Computed values

Q: What does LDA give for Au3W (P6_3/mmc, No. 194)?
A: The density of states within about 0.2 eV of the Fermi energy is 0.875 states/eV per atom.

Q: What does HSE give for WTaSe3Te (P3m1, No. 156)?
A: The density of states within about 0.2 eV of the Fermi energy is 0.389 states/eV per atom.

Q: What does AM05 give for Al2Ti (Cmmm, No. 65) (-3% biaxial strain parallel to (100), zero out-of-plane strain)?
A: The density of states within about 0.2 eV of the Fermi energy is 0.444 states/eV per atom, the strain-induced change in total energy is 26.34 meV per atom and the average in-plane stress (tensile positive) is -9.605 GPa.

Q: What does optB88-vdW give for rutile-type RuO2 (+3% biaxial strain parallel to (110), zero out-of-plane strain)?
A: The density of states within about 0.2 eV of the Fermi energy is 0.620 states/eV per atom.

Q: What does r²SCAN give for NbLaGe (P4/nmm, No. 129)?
A: The density of states within about 0.2 eV of the Fermi energy is 0.727 states/eV per atom, the unscreened plasma energy averaged over polarisation directions is 2.759 eV, the Drude plasma frequency for light polarized in the basal plane is 3.045 eV, the c-axis unscreened plasma energy is 2.071 eV, the ⟨ρλ⟩ (orientational average) is 21.69 10⁻¹⁶ Ω m² and the product of resistivity and electron mean free path in the ab plane is 18.30 10⁻¹⁶ Ω m².

Q: What does HISS+SOC give for ordered ZrS0.5SeTe0.5 (P3m1, No. 156)?
A: The density of states within about 0.2 eV of the Fermi energy is 0.129 states/eV per atom.

Task: estimate the GGA-PBEsol result for Cu2Sb-type MnGeAl (P4/nmm).
Answer: density of states within about 0.2 eV of the Fermi energy 0.566 states/eV per atom

Task: estimate the LDA result for CuAg9 (P4/mmm, No. 123).
Answer: density of states within about 0.2 eV of the Fermi energy 0.260 states/eV per atom

Task: estimate the r²SCAN result for AgTi2 (I4/mmm, No. 139) (uniaxial strain ∥ [001]: -1.5%).
Answer: density of states within about 0.2 eV of the Fermi energy 0.525 states/eV per atom, average electron speed at the Fermi level 3.952 10⁵ m/s, strain-induced change in total energy 0.410 meV per atom and uniaxial tensile stress (negative in compression) -0.849 GPa

Q: What does GGA-PBEsol give for InPtMg2Sr (I4mm, No. 107)?
A: The density of states within about 0.2 eV of the Fermi energy is 0.532 states/eV per atom, the unscreened plasma energy averaged over polarisation directions is 5.575 eV, the Drude plasma frequency for light polarized in the basal plane is 5.389 eV, the c-axis unscreened plasma energy is 5.930 eV, the ⟨ρλ⟩ (orientational average) is 12.19 10⁻¹⁶ Ω m² and the product of resistivity and electron mean free path in the ab plane is 12.38 10⁻¹⁶ Ω m².

Task: estimate the WC result for V4GaGe (P4/mmm) (+1% biaxial strain in the (001) plane).
Answer: density of states within about 0.2 eV of the Fermi energy 0.818 states/eV per atom

Q: What does SOGGA11 give for AlCuAuZr (F-43m, No. 216)?
A: The density of states within about 0.2 eV of the Fermi energy is 0.360 states/eV per atom and the average electron speed at the Fermi level is 6.204 10⁵ m/s.